Simulation summary

Task: estimate the HSE06-D3(BJ)//r²SCAN+rVV10 result for the reaction O-H* + Si(nPr)(OMe)3 → O-Si(nPr)(OMe)2* + MeOH (Si(nPr)(OMe)3 = trimethoxy(propyl)silane) on a-SiO2 slab with 4.1 surface OH per nm² (simulation cell cross-section 1.45 nm²) (remark: r2SCAN+rVV10 missed its lab check on barriers; one patch of a glass that a learned potential made; the slab has a lower form).
Answer: activation barrier from the adsorbed state 1.47 eV and energy of the transition state with respect to the separated reactants -0.07 eV

Q: What does r²SCAN+rVV10 give for the reaction C4H7O2* + H* → nPrCOOH at a full inhibitor layer of butanoic acid (bound by nPrCOOH + OH* → C4H7O2* + H2O; 4.5 per nm²) on a-Al2O3 slab with 7.2 surface OH per nm² (simulation cell cross-section 1.11 nm²) (remark: this method missed its lab check on layers' densities and losses; one patch of a glass that a learned potential made; the slab has a lower form)?
A: The activation energy barrier is 1.27 eV and the reaction energy with products adsorbed is 0.98 eV.

Q: What does r²SCAN+rVV10 give for the ligand transfer Cl* + Al(CH3)3 → CH3* + AlCl(CH3)2, which hands CH3 to a top Zn atom (originally bonded to 4 Cl) on delta-ZnCl2 (100) (1.82 nm^2 surface supercell) (remark: this method missed its lab check on barriers)?
A: The activation energy from the adsorbed state is 0.39 eV, the E_TS − E_separated reactants is -0.10 eV, the reverse reaction barrier with an intermediate as the initial state is 0.08 eV and the E_a,overall (largest rise from any state to a later one, incl. desorption) is 0.94 eV.

Task: estimate the rev-vdW-DF2//r²SCAN+rVV10 result for the reaction GeH3SiH3(g) → GeH2SiH3* + H* (dissociative adsorption) at two bonded surface atoms (bare Si and bare Si) on otherwise H-covered Si(110) (1.25 nm² cell) (remark: r2SCAN+rVV10 missed its lab check on barriers).
Answer: activation energy from the adsorbed state 0.38 eV, barrier height measured from the separated reactants -0.16 eV, activation energy of the backward reaction 2.22 eV and overall energy barrier (largest rise from any state to a subsequent one) 0.38 eV

Task: estimate the rev-vdW-DF2//r²SCAN+rVV10 result for the reaction Br* + H* → HBr(g) (recombinative desorption) at neighbouring atoms of two dimers in one row (Ge-Br and Ge-H) on otherwise H-covered Ge(001) with a (2×1) reconstruction (periodic surface cell, 2.56 nm²) (remark: r2SCAN+rVV10 missed its lab check on barriers; no saddle was found).
Answer: reaction barrier 2.10 eV

Q: What does rev-vdW-DF2//r²SCAN+rVV10 give for the reaction Hf(NMe2)4 → Hf(NMe2)3* + NMe2* (Hf(NMe2)4 = tetrakis(dimethylamido)hafnium) on bare NiAl(110) (0.92 nm² cell) (remark: r2SCAN+rVV10 missed its lab check on barriers; crowded by its periodic images; the saddle may be that of another motion)?
A: The activation barrier from the adsorbed state is 0.72 eV and the energy of the transition state with respect to the separated reactants is -1.41 eV.

Q: What does optB88-vdW//r²SCAN+rVV10 give for the reaction C3H7Si* → C3H7* + Si* at a full inhibitor layer of trichloro(propyl)silane (bound by Si(nPr)Cl3 → SiC3H7* + 3 Cl*; 2.0 per nm²) on bare Mo(110) surface (simulation cell cross-section 1.54 nm²) (remark: r2SCAN+rVV10 missed its lab check on layers' densities and losses; other bonds change too)?
A: The activation energy barrier is 1.86 eV.

Task: estimate the rev-vdW-DF2//r²SCAN+rVV10 result for the reaction Ge2H6(g) → GeH3* + GeH3* (dissociative adsorption; GeH3 goes to the Sn atom and GeH3 to the Ge atom) at the two atoms of one dimer (bare Ge and bare Sn) on otherwise H-covered Ge(001) with a (2×1) reconstruction (periodic surface cell, 2.56 nm²) (remark: r2SCAN+rVV10 missed its lab check on barriers; a lower path may exist).
Answer: activation energy from the adsorbed state 1.15 eV, E_TS − E(separated reactants) 0.66 eV and overall energy barrier (largest rise from any state to a later one) 1.15 eV

Q: What does rev-vdW-DF2//r²SCAN+rVV10 give for the reaction N-[C2H6ClSi]* + MoCl5 → N-MoCl4* + [C2H6ClSi]Cl at a full inhibitor layer of dichlorodimethylsilane (bound by SiMe2Cl2 + H* → SiC2H6Cl* + HCl; 2.6 per nm²) on amorphous Si3N4 with 4.3 NH2 and 4.3 NH per 100 Å² of surface (simulation cell cross-section 1.16 nm²) (remark: not checked against measurements; from a constrained structure, not a true saddle; its edge-sharing tetrahedra may be unusually reactive; its electronic state is in doubt; one patch of a glass that a learned potential made; the slab has a lower form)?
A: The activation barrier from the adsorbed state is 3.59 eV.

Q: What does r²SCAN+rVV10 give for the reaction [C5H7O2]* + Mo(NtBu)2(NMe2)2 → NMe2* + [C5H7O2]Mo(NtBu)2(NMe2)* (Mo(NtBu)2(NMe2)2 = bis(tert-butylimido)bis(dimethylamido)molybdenum) at a full inhibitor layer of acetylacetone (enol) (bound by Hacac → C5H7O2* + ½ H2; 3.4 per nm²) on pristine TiN(100) (simulation cell cross-section 1.78 nm²) (remark: not checked against measurements; from a constrained structure, not a true saddle; its electronic state is in doubt)?
A: The activation barrier from the adsorbed state is 5.04 eV.

Q: What does rev-vdW-DF2 on r²SCAN+rVV10 geometries give for the reaction Si-N + H2O → Si-OH + H-N of one molecule with one Si-N bond in Si40O40N18C10H14 model of amorphous SiOCN with 11 at.% hydrogen (mean value for 3 representative bonds) (remark: barely checked against measurements; the glass is a bond-switching model; probably about 0.2 eV too low, to judge by coupled cluster on molecules; at some sites the attacked bond doesn't fully break; at some sites a higher saddle may lie on the way)?
A: The transition-state energy above the molecule's lowest state beside the bond is 1.85 eV.

Task: estimate the HSE06-D3(BJ)//r²SCAN+rVV10 with a ωB97M-V cluster correction result for the reaction H* + H* → H2(g) (recombinative desorption) with one atom from each of two neighbouring top atoms that aren't dimerised (GeH-H and GeH-H) on H-covered Si(001)-2×1, with its top two layers of Ge (periodic surface cell, 2.36 nm²) (remark: r2SCAN+rVV10 missed its lab check on barriers; a lower path may exist).
Answer: reaction barrier 2.19 eV and reverse barrier height with respect to the products in their adsorbed state 2.21 eV

Q: What does HSE06-D3(BJ)//r²SCAN+rVV10 with a ωB97M-V cluster correction give for the reaction SiH2Cl2(g) → SiH2Cl* + Cl* (dissociative adsorption) at the two atoms of one dimer (bare Si and bare Si) on otherwise H-covered Si(001)-2×1, with one C atom in the nearest like top site that isn't bonded to the site (2.36 nm² cell) (remark: r2SCAN+rVV10 missed its lab check on barriers)?
A: The activation energy from the adsorbed state is 0.17 eV, the E_TS − E(separated reactants) is -0.40 eV, the barrier for the reverse reaction is 2.08 eV and the overall energy barrier (largest rise from any state to a later one) is 0.17 eV.

Task: estimate the RPBE//r²SCAN+rVV10 result for the reaction PH3(g) + H* → PH2* + H2(g) (exchange with a surface group; the molecule's H atom bonds to the surface group's H atom, and the rest of the molecule stays on the surface) at a surface P atom on H-terminated GaP(001)-(2×2) (1 H/dimer, cell area 1.18 nm²) (remark: not checked against measurements).
Answer: activation energy from the adsorbed state 1.83 eV, E_TS − E(separated reactants) 2.00 eV, reverse barrier height with respect to the products in their adsorbed state 1.42 eV and E_a,overall incl. desorption (largest energy increase from any state to a later one) 2.00 eV

Q: What does RPBE//r²SCAN+rVV10 give for the etch step *IrBr2 + *Br → IrBr3(g) (the Ir is an adatom, and takes Br from the terrace) on Ir(111) with 1.0 Br per nm² on its terrace (1.02 nm² cell) (remark: not checked against measurements; a higher saddle may lie on the way)?
A: The activation energy E_a is -0.07 eV.

Task: estimate the rev-vdW-DF2//r²SCAN+rVV10 result for the etch step *OH + *OH → *O + H2O(g) (H2O forming from OH and a neighbouring OH; once the site has reacted with 2 HCl) on pristine wurtzite ZnO(10-10) (1.34 nm^2 surface supercell) (remark: not checked against measurements; the initial surface may have a lower form).
Answer: activation energy E_a 1.78 eV and energy barrier of the back reaction from the adsorbed products 0.82 eV

Q: What does ωB97M-V//r²SCAN+rVV10 give for the reaction SiH4(g) → SiH3* + H* (dissociative adsorption; SiH3 goes to the As atom and H to the Ga atom) at two bonded surface atoms (bare Ga and bare As) on bare GaAs(111)A-(2×2) (periodic surface cell, 1.66 nm²) (remark: r2SCAN+rVV10 missed its lab check on barriers; a higher saddle may lie on the way)?
A: The activation energy from the adsorbed state is 1.12 eV, the E_TS − E(separated reactants) is 0.85 eV, the barrier for the reverse reaction is 0.83 eV and the overall energy barrier (largest rise from any state to a later one) is 1.12 eV.

Q: What does r²SCAN+rVV10 give for the reaction Ru(tmm)(CO)3 → Ru(tmm)(CO)2* + CO (Ru(tmm)(CO)3 = tricarbonyl(trimethylenemethane)ruthenium) on a-InGaZnO4 slab with 6.9 surface OH per nm² (simulation cell cross-section 1.16 nm²) (remark: this method missed its lab check on barriers; one patch of a glass that a learned potential made; the slab has a lower form)?
A: The activation barrier from the adsorbed state is 1.49 eV and the energy of the transition state with respect to the separated reactants is 0.67 eV.

Task: estimate the r²SCAN+rVV10 result for the reaction Si-O + H2O → Si-OH + H-O of one molecule with one Si-O bond in amorphous SiOC (9 at.% C, no H, modeled as Si42C10O64) (attack on Si bonded to 3 O and 1 C, cleaving one typical 1.63 Å bond to O that bridges 2 Si at 139°) (remark: barely checked against measurements; the glass is a bond-switching model; other bonds change too; probably about 0.2 eV too low, to judge by coupled cluster on molecules; the highest of 3 saddles; includes the molecule's move from another atom, where it may react more easily).
Answer: transition-state energy above the molecule's lowest state beside the bond 1.49 eV

Task: estimate the rev-vdW-DF2//r²SCAN+rVV10 result for the reaction Ru(dmbd)(CO)3 → Ru(dmbd)(CO)2* + CO* (Ru(dmbd)(CO)3 = tricarbonyl(2,3-dimethylbutadiene)ruthenium) on 0.25 ML O(hcp)/Ru(0001) in the (2×2) phase (simulation cell cross-section 1.01 nm²) (remark: r2SCAN+rVV10 missed its lab check on barriers).
Answer: activation barrier from the adsorbed state 0.36 eV and energy of the transition state with respect to the separated reactants -2.73 eV

Task: estimate the ωB97M-V//r²SCAN+rVV10 result for the reaction O-H* + HfCp2Cl2 → O-Hf(C5H5)2Cl* + HCl (first ligand exchange) on hydroxylated m-HfO2(-111) with 2.3 terminal and 2.3 bridging OH groups per nm² (periodic surface cell, 1.31 nm²) (remark: r2SCAN+rVV10 missed its lab check on barriers; a higher saddle may lie on the way; a lower path may exist; no saddle was found; the reference surface relaxed to a lower form; the surface rearranged as it relaxed).
Answer: E_a (relative to the path's starting point) 1.76 eV

Task: estimate the rev-vdW-DF2//r²SCAN+rVV10 result for the reaction BuSH → SBu* + H* (by S-H scission; BuSH = butanethiol) on a-Ta2O5 slab with 4.7 surface OH per nm² (simulation cell cross-section 1.27 nm²) (remark: r2SCAN+rVV10 missed its lab check on barriers; one patch of a glass that a learned potential made; the slab has a lower form).
Answer: activation barrier from the adsorbed state 0.75 eV and energy of the transition state with respect to the separated reactants -0.39 eV